| crystal | system | functional | remark | result |
|---|---|---|---|---|
| clean Cu(100) | C atom (bonded to 2 H, C and S) of intact adsorbed EtSH, adsorbate coverage of 0.99 per nm² | r2SCAN+rVV10 | - | d(C–H) 1.09 Å; bond length d(C-C) 1.51 Å; d(C–S) 1.83 Å; height h above the top non-H atom of the adsorbate-free slab 3.2 Å |
| α-cristobalite SiO2(101) with 2.4 OSiMe3 and 2.4 OH per nm² | C atom (in a molecule with no bond to the surface; bonded to H, C and N; 0.5 Å above the adsorbate-free surface's top heavy atom) of intact adsorbed imidazole, coverage 0.61 per nm² | r2SCAN+rVV10 | one of several forms of this termination | d(C–H) 1.08 Å; bond length d(C-C) 1.37 Å; d(C–N) 1.37 Å |